First-principles data

At the DFT-r2SCAN level, SrCa<sub>3</sub>Ru<sub>2</sub>O<sub>8</sub> (Iba2, orthorhombic) shows an electrons per atom (filled shells, Ru 4d) of 5.9, a band centre from the Fermi level (filled shells, Ru 4d) of -4.01 eV, an electrons per atom (filled shells, O 2p) of 5.1 and a band centre from the Fermi level (filled shells, O 2p) of -4.04 eV.

At the r2SCAN+rVV10 level, Cs<sub>2</sub>PuO<sub>5</sub> (P4/mmm, tetragonal) shows an electrons per atom (filled shells, Cs 5p) of 5.9, a band centre from the valence band top (filled shells, Cs 5p) of -6.77 eV, an electrons per atom (filled shells, Pu 6d) of 1.7, a band centre from the valence band top (filled shells, Pu 6d) of -3.68 eV, an electrons per atom (filled shells, Pu 5f) of 4.7 and a band centre from the valence band top (filled shells, Pu 5f) of -2.46 eV.

At the DFT-r2SCAN level, Cu12Zn3Ge (P4/mmm) shows an electrons per atom (filled shells, Ge 4p) of 3.5 and a band centre from the Fermi level (filled shells, Ge 4p) of -4.29 eV.

According to DFT-r2SCAN, Sn<sub>2</sub>O(CO<sub>3</sub>) (P2<sub>1</sub>2<sub>1</sub>2<sub>1</sub>, orthorhombic) has an electrons per atom (filled shells, O 2p) of 4.8 and a band centre from the valence band top (filled shells, O 2p) of -4.09 eV.